DFT-r2SCAN gives ThMn12-type ZrFe12 (space group No. 139) a minimum Fe–Fe interatomic distance of 2.38 Å and a nearest-neighbour Zr–Fe distance of 2.98 Å.
DFT-r2SCAN gives Sc4Ir2Pd (space group No. 166) a nearest-neighbour Sc–Ir distance of 2.73 Å and a nearest-neighbour Sc–Pd distance of 2.82 Å.
DFT-r2SCAN predicts that Nb6GaAl (space group No. 200) has a minimum Nb–Nb interatomic distance of 2.56 Å, a nearest-neighbour Nb–Al distance of 2.88 Å and a nearest-neighbour Nb–Ga distance of 2.90 Å.
r2SCAN+rVV10 predicts that Rb3YAs2S8 (space group No. 4) has a nearest-neighbour As–S distance of 2.13 Å, a nearest-neighbour Y–S distance of 2.76 Å and a nearest-neighbour Rb–S distance of 3.25 Å.
DFT-r2SCAN predicts that ScHf3Cu2 (space group P4mm) has a nearest-neighbour Hf–Cu distance of 2.81 Å and a nearest-neighbour Sc–Cu distance of 2.86 Å.
r2SCAN+rVV10 gives Ca3LaTe4 (space group No. 65) a nearest-neighbour Ca–Te distance of 3.14 Å and a nearest-neighbour La–Te distance of 3.22 Å.
DFT-r2SCAN gives FeCoRh (space group I4mm) a nearest-neighbour Fe–Co distance of 2.45 Å and a nearest-neighbour Fe–Rh distance of 2.56 Å.
r2SCAN+rVV10 predicts that K3CeNp2Se6 (space group No. 12) has a nearest-neighbour Np–Se distance of 2.96 Å, a nearest-neighbour Ce–Se distance of 2.98 Å and a nearest-neighbour K–Se distance of 3.29 Å.
r2SCAN+rVV10 gives InPSeS3 (space group P1) a nearest-neighbour P–S distance of 2.05 Å, a nearest-neighbour P–Se distance of 2.21 Å and a nearest-neighbour In–S distance of 2.50 Å.
DFT-r2SCAN gives Na3ErY2S6 (space group C2/m) a nearest-neighbour Er–S distance of 2.72 Å, a nearest-neighbour Y–S distance of 2.75 Å and a nearest-neighbour Na–S distance of 2.90 Å.
DFT-r2SCAN gives SrCeCuS4 (space group No. 11) a nearest-neighbour Cu–S distance of 2.24 Å, a nearest-neighbour Ce–S distance of 2.71 Å and a nearest-neighbour Sr–S distance of 2.95 Å.
DFT-r2SCAN gives V2PdPt5 (space group No. 55) a nearest-neighbour V–Pt distance of 2.74 Å, a nearest-neighbour Pd–Pt distance of 2.75 Å and a minimum Pt–Pt interatomic distance of 2.75 Å.